crystal	case	theory	²⁷Al nuclear quadrupole coupling constant (NQCC) [MHz]	spin density integrated over the atom's Voronoi cell [electrons]
AlN	Be_Al-Ge_Al associate, charge +1, spin 1/2, about C1 symmetry, nucleus: Al with 4 N at 1.86 to 1.90 Å, 1.89 Å from the atom with the most spin	PBEsol on HSE06 geometries	4.44	0.000